Pb2ZrTiO6 [R3m] by PBE+U (remark: doubtful: it includes the strain energy of another functional's geometry) → energy relative to the Pmm2 phase -4.77 meV atom⁻¹
ordered PbS0.25Se0.75 [P4/mmm, tetragonal] by MS2 (remark: doubtful: it includes the strain energy of another functional's geometry) → energy relative to the Pmm2 phase 0.06 meV atom⁻¹
ordered PbZr0.5Hf0.5O3 [Pm, monoclinic] by MACE-MPA-0+D3(BJ) (machine-learned potential) → energy relative to the Pmm2 phase -4.88 meV atom⁻¹
ordered SrZr0.5Ti0.5O3 [I4/m, tetragonal] by DFT (LDA) (remark: doubtful: it includes the strain energy of another functional's geometry) → energy relative to the Pmm2 phase -38.02 meV atom⁻¹